Task: estimate the DFT-r2SCAN result for rhombohedral ScCu2Ga4 [R-3m, No. 166] (on the lattice of ScIr2Ga4).
Answer: electrical resistivity at 300 K 23 μΩ·cm

Task: estimate the DFT-r2SCAN result for hexagonal Pd2Ge [P-62m, No. 189].
Answer: electrical resistivity at 300 K 17 μΩ·cm

Q: What does DFT-PBEsol give for WTi5C4Si2 [P3m1]?
A: The electrical resistivity at 300 K is 22 μΩ·cm.

Task: estimate the DFT-PBEsol result for YZrNb2Ge2 [P4mm].
Answer: electrical resistivity at 300 K 34 μΩ·cm

Task: estimate the DFT-r2SCAN result for hexagonal TiWCAs [P63mc, No. 186].
Answer: electrical resistivity at 300 K 31 μΩ·cm

Task: estimate the DFT-r2SCAN result for orthorhombic RuPdAlGa [Pmmm, No. 47].
Answer: electrical resistivity at 300 K 7 μΩ·cm

Q: What does DFT-r2SCAN give for orthorhombic Ir2CuZn4 [Cmmm, No. 65]?
A: The electrical resistivity at 300 K is 6 μΩ·cm.

Task: estimate the DFT-r2SCAN result for HfScB4 [P6/mmm].
Answer: electrical resistivity at 300 K 7 μΩ·cm

Task: estimate the DFT-PBEsol result for Y3NiZn2Al3 [P-62m].
Answer: electrical resistivity at 300 K 60 μΩ·cm

Task: estimate the DFT-r2SCAN result for trigonal LiAgCu [P3m1, No. 156].
Answer: electrical resistivity at 300 K 7 μΩ·cm

Q: What does DFT-r2SCAN give for hexagonal Zr6BSi2 [P-62m, No. 189]?
A: The electrical resistivity at 300 K is 65 μΩ·cm.

Q: What does DFT-r2SCAN give for orthorhombic BaTi2N3 [Immm, No. 71]?
A: The electrical resistivity at 300 K is 52 μΩ·cm.